First-principles data

We ran r²SCAN on substitutional B on Si site 2 of plane 4, with 4 Si nearest neighbors, in sample 22 of an amorphous Ti0.50Si0.50 contact to Si and found that its volume added by the dopant is -10.8 Å³, its energy left once the dopant is taken out is 0.00081 eV and its volume change left once the dopant is taken out, in size is 0.11 Å³.

We ran r²SCAN on Sn substituting for Si in the film (site 10, 4 Ti and 3 Si neighbors) of the amorphous Ti0.50Si0.50/Si contact (wide sample 10) and found that its volume added by the dopant is 8.45 Å³, its energy left once the dopant is taken out is 0.00048 eV and its volume change left once the dopant is taken out, in size is 0.40 Å³.

When O* on Ru_ML/Re(0001) after O2 exposure (15 L, T = 400 K) is calculated with BEEF-vdW (VASP), the adsorption energy of the last O atoms is -1.82 eV and the mean O adsorption energy is -2.38 eV.

When substitutional P on Si site 1 of plane 2, with 4 Si nearest neighbors, in sample 3 of an amorphous Ti0.33Si0.67 contact to Si is calculated with r²SCAN, the volume added by the dopant is -2.58 Å³, the energy left once the dopant is taken out is 0.00057 eV and the volume change left once the dopant is taken out, in size is 0.14 Å³.